Computed values

## Sr4In2Au6Sn7Ge (I-42m, tetragonal)
r²SCAN results
ρ_calc: 8.733 g cm⁻³
average nearest-neighbor distance: 2.894 Å
mean separation ⟨d⟩ between tin and its 4 closest neighbors: 2.825 Å
mean separation ⟨d⟩ between germanium and its 4 closest neighbors: 2.716 Å

## Mn5Co2 (C2/c)
MEAM (force field) results
volume: 11.8 A^3/atom

## molybdenum aluminum carbide Mo2AlC (R3m, rhombohedral), (11-20) surface, 7.5-Å-thick slab
HISS results
calculated bandgap energy: 0.00 eV

## Ba-Ca-Ga compound BaCaGa (P4/nmm, tetragonal), (101) surface, 4.3-Å-thick slab
PBEsol results
average nearest-neighbor distance: 3.270 Å
film thickness t from the outermost nuclear positions: 3.078 Å
minimum nearest-neighbour distance: 3.198 Å

## Pt-Ag-Bi compound PtAgBi2 (P-3m1, trigonal), (10-10) surface, 11.5-Å-thick slab
mBEEF results
density of states within about 0.2 eV of the Fermi energy: 0.412 states/eV per atom

## yttrium niobium selenide YNbSe4 (I4_1/a, tetragonal)
PBEsol results
volume: 25.3 A^3/atom

## CoPSe (cobalt phosphoselenide) (Pbca, orthorhombic)
SOGGA results
heat of formation: -0.60 eV/atom

## lithium copper tantalum telluride Li2CuTaTe4 (P-42m, tetragonal)
PBEsol results
ρ_calc: 5.188 g cm⁻³
average nearest-neighbor distance: 2.626 Å
unit cell dimension a: 6.499 Å
cell parameter along the c axis: 5.826 Å
mean separation ⟨d⟩ between lithium and its 4 closest neighbors: 2.751 Å

## Au-Al compound AuAl8 (I4/mmm, tetragonal), (001) surface, 6.0-Å-thick slab
LDA results
remark: doubtful
density of states within about 0.2 eV of the Fermi energy: 0.395 states/eV per atom

## platinum tin silicide Pt2SnSi2 (P6_3/mmc, hexagonal), As_Sn defect, 1/8 substitution
r2SCAN+SOC results
remark: doubtful: it includes the strain energy of another functional's geometry
substitution energy: 0.85 eV

## PtCu (Pmc21), Al substituting for Pt (next to 9 Cu and 3 Pt), 1 in 12
r²SCAN results
substitution energy: -1.26 eV

## V-Au compound V8Au (I4/mmm, tetragonal), (100) surface, 4.4-Å-thick slab
r²SCAN results
average nearest-neighbor distance: 2.441 Å
film thickness t from the outermost nuclear positions: 2.921 Å
minimum nearest-neighbour distance: 2.368 Å

## cesium rubidium scandium fluoride Cs2RbScF6 (Fm-3m, cubic), (110) surface, 6.6-Å-thick slab
PBEsol results
calculated bandgap energy: 5.51 eV

## Hg4Mg8Te7SSe4 (P3m1, trigonal)
PBEsol results
formation energy referenced to the P3m1 phases of HgMg2S2Se and HgMg2Te2Se: -0.459 meV/atom
hole effective mass mh* harmonically averaged over directions: 0.132 mₑ

## ordered Mg0.5Hg0.5Te (P3m1, trigonal)
SCAN results
remark: doubtful: it includes the strain energy of another functional's geometry
heat of formation: -0.56 eV/atom

## chalcopyrite AgGaSe2 (I-42d), Na substituting for Ag, 1 in 10
HSE06 results
calculated maximum gap around the Fermi energy: 1.497 eV
calculated E_gap (HOMO-LUMO): 1.497 eV
measured: undoped AgGaSe2 (I-42d): band gap 1.83 eV

## ordered In0.75Al0.25N (Pc, monoclinic), V_N^0 defect (site 2 of 4), vs. pure elements, 32 atoms/cell
HSE06 results
remark: doubtful: it includes the strain energy of another functional's geometry
ΔEf: 2.24 eV

## Co-Ga compound CoGa5 (I4/mcm, tetragonal), B_i^0 defect, 24-atom supercell
LDA results
density of states within about 0.4 eV of the Fermi energy: 0.253 states/eV per atom

## Ag-Cu-Pt compound Ag3Cu3Pt (Cmcm, orthorhombic)
PBEsol results
calculated bandgap energy: 0.00 eV

## Ta-Ni-Ga compound TaNiGa (P-62m, hexagonal), (10-10) surface, 10.9-Å-thick slab
HSE06 results
work function Φ: 4.30 eV

## Nb-Pt-Pd compound NbPt2Pd6 (C2/m, monoclinic), (100) surface, 11.1-Å-thick slab
HSE06 results
work function Φ: 4.74 eV

## ZnInGeAs3 (Cm, monoclinic), (010) surface, 6.1-Å-thick slab
PBEsol results
remark: doubtful: the gap is so narrow that the bands may be crossed or inverted
calculated min. direct gap: 0.252 eV

## rutile iridium dioxide
HSE06 results
calculated bandgap energy: 0.00 eV
measured: band gap 0 eV (rutile, metallic, no gap)

## titanium vanadium carbide Ti3V2C5 (C2/m, monoclinic)
PBEsol results
minimum optical phonon frequency ω_min at the Γ point (imaginary modes negative): 252.4 cm^-1